{"compound": "wurtzite-structure (B4) CoO(0001) with 5.7 bridging OH per nm², standing in for the native oxide of cobalt", "system": "reaction MoCl5 → MoCl4* + Cl* at a full inhibitor layer of aniline (bound by aniline + OH* → C6H6N* + H2O; 3.6 per nm²), slab cell with a surface area of 1.40 nm²", "method": "HSE06-D3(BJ)//r2SCAN+rVV10", "remark": "not checked against measurements; other bonds change too", "reaction energy (from the separated reactants to the adsorbed products) [eV]": -3.18}
{"compound": "HfO2", "space_group": "Pca21", "system": "vacancy of O next to a vacancy of O, in its lowest form at each charge", "method": "DD-r2SCAN", "remark": "the pair may not be bound; a doubtful electronic state; not checked against measurements", "lowest principal value of the elastic dipole (positive if it expands the crystal) (charge +2, Fermi level at the valence band top) [eV]": -2.9, "middle principal value of the elastic dipole (positive if it expands the crystal) (charge +2, Fermi level at the valence band top) [eV]": -1.5, "highest principal value of the elastic dipole (positive if it expands the crystal) (charge +2, Fermi level at the valence band top) [eV]": 1.2}
{"compound": "Hacac adsorbed on Co/Si-terminated CoSi(100)", "system": "Hacac: acetylacetone (enol)", "method": "detailed balance with unit sticking on optB88-vdW//rev-vdW-DF2", "remark": "the same calculation in rev-vdW-DF2 missed its lab check on binding energies", "log10 of the desorption rate constant in s⁻¹ (200 °C)": 2.1, "log10 of the desorption rate constant in s⁻¹ (300 °C)": 5.1, "log10 of the desorption rate constant in s⁻¹ (400 °C)": 7.1}
{"compound": "amorphous In-Ga-Zn oxide (In:Ga:Zn = 1:1:2)", "system": "Zn atom (bonded to 4 O; 3.83 Å from the defect) at interstitial H (charge -1; as H on metal; nearest metals Ga at 1.6 Å, Ga at 2.4 Å, In at 2.4 Å, Zn at 2.5 Å and Zn at 3.2 Å)", "method": "r2SCAN", "remark": "such values missed their lab check; a learned potential made the glass; usually not the lowest form at this charge", "quadrupole coupling C_Q of ⁶⁷Zn [MHz]": 28.0, "field-gradient asymmetry η": 0.77}
{"compound": "dissociative electron ionisation of an isolated WH2F2 molecule into WHF2⁺, atomic hydrogen and 2 outgoing electrons", "method": "r2SCAN-D4//ωB97X-D3(BJ)", "remark": "not checked against measurements; a ground state's spin is unsure", "thermochemical threshold energy at 0 K [eV]": 11.13}
{"compound": "non-crystalline In–Ga–Zn oxide with [In]:[Ga]:[Zn] = 1:3:2", "system": "O atom (bonded to 1 In, 1 Ga and 1 Zn; 2.28 Å from the defect) at an O vacancy (charge +2; the missing O was bonded to 3 Ga; nearest metals Ga at 1.9 Å, Ga at 1.9 Å, Ga at 2.4 Å, Zn at 2.7 Å and Zn at 3.1 Å)", "method": "r2SCAN", "remark": "not checked against measurements; a learned potential made the glass; without the cell's charged background, about 0.2 eV higher per unit of positive charge; with the core hole its sign may differ", "initial-state O 1s binding-energy shift (relative to its element's mean in the defect-free film) [eV]": 0.22, "initial-state O 1s binding-energy shift (relative to the same atom without the defect) [eV]": 0.50}
{"compound": "reaction Mo((CH3)3CN)* → Mo(CH3C(CH2)(CH3)N)* + H* on Si-terminated hexagonal MoSi2(10-11)", "method": "rev-vdW-DF2", "remark": "this method missed its lab check", "activation barrier from the adsorbed reactant [eV]": 1.66}
{"compound": "gaseous As2", "system": "name: diarsenic", "method": "r2SCAN-D4//ωB97X-D3(BJ)", "remark": "this method's mean absolute error is over its lab check's limit", "vertical ionization energy [eV]": 9.75}